| Crystal | Space group | Functional | Result |
|---|---|---|---|
| L12 Ti3Al | Pm-3m | r²SCAN | density of electronic states at εF 0.95 per eV per atom |
| triclinic TeSe3O | P1 | r2SCAN+rVV10 | C45 -1.0 GPa; C46 2.6 GPa; C56 -5.8 GPa |
| tetragonal CaCuGa6 | P4/mmm | r²SCAN | N_3d(EF) of Ca in states/(eV·Ca atom) 0.21; N_3d(EF) of Cu in states/(eV·Cu atom) 0.048; N_4s(EF) of Ga in states/(eV·Ga atom) 0.049; N_4p(EF) of Ga in states/(eV·Ga atom) 0.18 |
| tetragonal Ni2Cu7Zn3 | I4/mmm | r²SCAN | ρλ figure of merit along the worst transport axis 9.13 ×10⁻¹⁶ Ω m² |
| monoclinic Rb2Sn2(NH3) | P2_1/c | r2SCAN+rVV10 | average volume per atom 24.1 Å3/atom |
| orthorhombic Ag5GaAl | Cmcm | r²SCAN | interband part of Im ε(ω) at a photon energy of 3 eV 9.3; interband part of Im ε(ω) at a photon energy of 5 eV 3.5 |
| Mn2Pt2O7 | Fd-3m | r2SCAN+U | NN Pt–O separation 1.97 angstrom; NN Mn–O separation 2.12 angstrom |
| Ca2Pd4AgAs3 | P-4m2 | r²SCAN | ΔHf -0.70 eV/atom |
| tetragonal SrMnPdAs2 | I-4m2 | r²SCAN | N_4d(EF) of Sr in states/(eV·Sr atom) 0.19; N_3d(EF) of Mn in states/(eV·Mn atom) 0.36; N_4d(EF) of Pd in states/(eV·Pd atom) 0.36; N_4s(EF) of As in states/(eV·As atom) 0.027; N_4p(EF) of As in states/(eV·As atom) 0.44 |
| ZrSbSe | Immm | r²SCAN | λ at the reflectance dip 470 nm; minimum reflectance of the dip 43 % |
| YNiNpO6 | P-31c | r2SCAN+U | average volume per atom 13.1 Å3/atom |
| monoclinic PuPO4 | P2_1/c | r²SCAN | conduction-band effective mass 36.00 m0 |
| Ba2Ag2Sn | C2/c | r²SCAN | Re(ε) at 633 nm -1.9; imaginary part of the dielectric function at 633 nm 16 |
| monoclinic Zn5Ga2Al4 | C2/m | r²SCAN | L* value 93; a* 0.00; yellowness (b*) 0.00; chroma in the CIE L*a*b* colour space 0.00 |
| orthorhombic Rh2VGe | Cmcm | r²SCAN | mean Bader atomic volume of rhodium 16.6 Å³; mean Bader atomic volume of vanadium 9.9 Å³; mean Bader atomic volume of germanium 13.1 Å³ |
| monoclinic NiCu5Zn | Cm | r²SCAN | C44 89.7 GPa; C55 51.4 GPa; C66 89.4 GPa; C15 -35.6 GPa; C25 0.4 GPa; C35 35.3 GPa |
| hexagonal Hf6Sn2Si | P-62m | r²SCAN | Re(ε) at 633 nm 4.5; imaginary part of the dielectric function at 633 nm 25 |
| orthorhombic SrZn2AsN | Cmcm | r²SCAN | electron m* (∥ c) 0.11 m0; electron mass parallel to the a-axis 0.23 m0; effective mass of electrons along the crystallographic b axis 0.83 m0 |
| monoclinic Na2SnTeO6 | P2_1/c | r²SCAN | energy spacing of the two uppermost valence bands 0.00 eV |
| Pr2CoTiO6 | P21/c | r2SCAN+U | modulus of rigidity 75.0 GPa; modulus of elasticity 196 GPa; Poisson's ratio 0.31; density 6.58 g/cm3; bulk modulus 170 GPa; universal anisotropy factor AU 0.23 |
| orthorhombic SrSc2O4 | Cmcm | r²SCAN | 3d-projected electron count per Sc site in the occupied bands 1.2; mean energy of the filled scandium 3d states measured from the valence band edge -2.19 eV; 2p-projected electron count per O site in the occupied bands 5.1; mean energy of the filled oxygen 2p states measured from the valence band edge -1.69 eV |
| orthorhombic RbGdCuTe3 | Cmcm | r2SCAN+rVV10 | ρλ figure of merit along the worst transport axis 136 ×10⁻¹⁶ Ω m²; current spin polarization 21 % |
| monoclinic K2TeBr6 | P21/c | r2SCAN+rVV10 | rate of change of the band gap with pressure -117 meV/GPa; calculated band gap volume deformation potential 1.75 eV; calculated logarithmic volume derivative of the minimum direct bandgap 0.72 eV; bulk modulus 14.9 GPa |
| tetragonal Mn3Rh4Sn | I4/mmm | r²SCAN | C11 307 GPa; C12 86.7 GPa; C13 130 GPa; C33 275 GPa; C44 107 GPa; C66 67.1 GPa |